At the HSE06 level, Ag_{Zn}-Na_{Zn} in wurtzite zinc(II) oxide (charge -1, spin 1/2, about Cs symmetry, nucleus: Zn with 4 O at 1.92 to 1.98 Å, 3.11 Å from the atom with the most spin, mean of 2 alike) (remark: sensitive to the k-mesh; the isotropic part lacks core polarization) shows an a_iso(⁶⁷Zn) of -2.34 MHz and an axial hyperfine parameter b(⁶⁷Zn) (where A∥ = a + 2b) of -0.45 MHz.